{"formula": "Ba2SrPbO", "sg": "P4/mmm", "case": "+1.2% biaxial strain in the (001) plane", "xc": "HSE06 hybrid DFT", "computed minimum direct energy gap [eV]": 0.184}
{"formula": "AuCu3OS", "sg": "R3m, rhombohedral", "xc": "PBE+U+D3", "remark": "doubtful: it relaxed to a cell whose proportions differ from the given one's by over 8%", "computed minimum direct energy gap [eV]": 1.431}
{"formula": "MgSnZn2O4", "sg": "P-42m", "xc": "GLLB-SC", "computed minimum direct energy gap [eV]": 1.831}
{"formula": "zinc-blende GaP", "sg": "F-43m, cubic", "observed": "smallest direct gap = 2.74 eV (approximate)", "xc": "GGA-PBEsol", "computed minimum direct energy gap [eV]": 1.819}